Computed values

| Crystal | Case | Functional | Remark | Effective long-range hopping barrier with the deepest site as energy zero, charge +1 [eV] |
|---|---|---|---|---|
| H_i in a-In-Sn-O (In:Sn = 5:1) | model 2 (155 atoms/cell) | HISS | a learned potential made the glass; the activation energy is too high, to judge by measurements on In-Ga-Zn oxides | 1.41 |
| amorphous InGaZnO4 containing an H_i defect | model 5 (168 atoms/cell) | hybrid DFT (HSE06) | a learned potential made the glass; the activation energy is too high, to judge by measurements | 1.20 |
| H interstitial in 3:1:2 (In:Ga:Zn) amorphous In-Ga-Zn oxide | model 7 (168 atoms/cell) | DFT (r2SCAN) | a learned potential made the glass; the activation energy is too high, to judge by measurements | 1.28 |
| interstitial H in amorphous Sn-Zn oxide (Sn:Zn = 1:2) | 154-atom sample no. 2 | DD-PBE0 | a learned potential made the glass; the activation energy is too high, to judge by measurements on In-Ga-Zn oxides | 1.38 |
| H_i in a-In-W-O (In:W = 5:1) | model 6 (165 atoms/cell) | DD-PBE0 | a learned potential made the glass; the activation energy is too high, to judge by measurements on In-Ga-Zn oxides | 1.59 |
| H interstitial in 1:1:1 (In:Sn:Zn) amorphous In-Sn-Zn oxide | model 4 (150 atoms/cell) | HSE06 (relaxed in HSE06) | a learned potential made the glass; the activation energy is too high, to judge by measurements on In-Ga-Zn oxides | 1.27 |
| H interstitial in 4:1:1 (In:Ga:Sn) amorphous In-Ga-Sn oxide | model 2 (155 atoms/cell) | DFT (r2SCAN) | a learned potential made the glass; the activation energy is too high, to judge by measurements on In-Ga-Zn oxides | 1.27 |